First-principles data

1. B1 Si1 W2 (space group Cmcm, no. 63): DFT (r2SCAN) total magnetic moment per atom 0.00 μB/atom
2. Ni1 Ra1 Si1 (101) surface (space group Pnma, no. 62), without spin polarization: DFT (r2SCAN) workfunction 1.93 eV
3. C2 Cs2 O6 Zn1 (space group I-42d, no. 122): DFT (r2SCAN) atomic volume 16.6 Å^3/atom
4. K1 Pb1 Pd1 (010) surface (space group Pnma, no. 62): DFT (r2SCAN) surface energy per unit area 0.39 J/m²
5. Li2BaI4 (space group Pnma): hybrid DFT (HSE06) computed electronic band gap 3.92 eV
6. Nd1 Os1 Si3 (space group I4mm, no. 107), H interstitial defect (H_{i}): DFT (r2SCAN) (remark: 4f moments left out) binding energy E_b of one inserted H atom -0.36 eV, ΔV_rel(H_i) 3.2 Å^3, ΔM_tot of the cell on adding one H atom 0.00 μ_B
7. Ca2 Cu1 Mg2 P3 (space group P63/mmc, no. 194): r2SCAN+rVV10 total magnetic moment per atom 0.00 μB/atom
8. Hf1 Se1 Ti1 (space group P4/nmm, no. 129): r2SCAN+rVV10 atomic volume 19.3 Å^3/atom
9. TaC-gated stack (high-k: 2.5 nm HfO2, IL: 0.5 nm SiO2) incorporating 3 N (O plane) and 1 Mo (contact plane): drift-diffusion with the PBEsol/HSE06 barrier gate threshold voltage 0.0393 V
10. SiO2 in the laumontite (LAU) framework at 2 bar and 205 K: PBE-D3(BJ) ΔE vs. quartz 11.5 kJ/mol per T
11. β-copper thiocyanate (space group P63mc, no. 186): r2SCAN+rVV10 total magnetic moment per atom 0.00 μB/atom
12. YPd2Bi (space group Fm-3m), compare: mixture: BEEF-vdW against the same mixture ΔE vs. competing-phase mixture (BEEF-vdW) 39 meV per atom